DFT results

Task: estimate the r²SCAN result for Pb<sub>3</sub>GeSSe<sub>3</sub> in Cm, monoclinic (remark: without LO-TO splitting).
Answer: ω<sub>max</sub>(Γ) 200 1/cm

Q: What does r2SCAN+SOC give for Rh<sub>5</sub>PtAu<sub>2</sub>Zn<sub>4</sub> in I4/mmm, tetragonal?
A: The volume is 14.2 Å^3/atom.

Q: What does AM05 give for HfTi<sub>2</sub>C<sub>3</sub> in P-3m1, trigonal (remark: doubtful: it includes the strain energy of another functional's geometry)?
A: The enthalpy of formation is -0.58 eV atom⁻¹.

Q: What does RPA@PBEsol give for TaZr<sub>2</sub> in P6/mmm, hexagonal (remark: doubtful: it includes the strain energy of another functional's geometry)?
A: The enthalpy of formation is 0.17 eV atom⁻¹.